DFT results

## a free-standing (001) film of 6 cation layers cut from monoclinic (P21/c) ZrO2, with 1 × (O replaced by 2 Cl) on each face per 27 Å² cell
r2SCAN+rVV10 results
remark: not checked against measurements
surface formation energy (mean of both faces, relative to the crystal and free HCl and H2O at 0 K): 0.67 J m-2
excess energy over the bulk monoclinic (P21/c) polymorph and free HCl and H2O molecules at 0 K: 185.6 meV per cation
oxygen-to-chlorine substitution energy of the bare film per O replaced by 2 Cl (reactant HCl, byproduct H2O, negative if favorable): -1.945 eV
size of the vacuum-level shift from one face to the other: 0.00 eV
ΔIP vs. bare film (bulk VBM reference, mean of both surfaces): 0.78 eV

## vacuum-separated HfO2 (110) slab containing 8 cation layers and constructed from the monoclinic structure (space group P21/c), with 1 HCl taken up on each face per 38 Å² cell
r2SCAN+rVV10 results
remark: not checked against measurements
surface formation energy (mean of both faces, relative to the crystal and free HCl at 0 K): 0.81 J m-2
energy with respect to the bulk monoclinic (P21/c) phase and isolated HCl at 0 K: 237.9 meV per cation
binding energy per adsorbed HCl relative to the pristine film (negative for favorable binding): -2.589 eV

## vacuum-separated Hf0.5Zr0.5O2 (010) slab containing 6 cation layers and constructed from the monoclinic structure (space group P21/c), Hf and Zr in alternate planes, in-plane lattice relaxed, with areas as cut, bare
LDA on r2SCAN+rVV10 geometries results
remark: not checked against measurements
surface formation energy (mean of both faces): 1.56 J m-2
energy above the bulk monoclinic (P21/c) polymorph: 430.9 meV per cation
size of the vacuum-level shift from one face to the other: 0.03 eV